MgLaLuSiO6 (space group R3) by r²SCAN+D3(BJ)-ATM (remark: doubtful: it includes the strain energy of another functional's geometry) -> ΔH_mix relative to MgLa2SiO6 (R-3) and MgLu2SiO6 (R-3) 26.96 meV per atom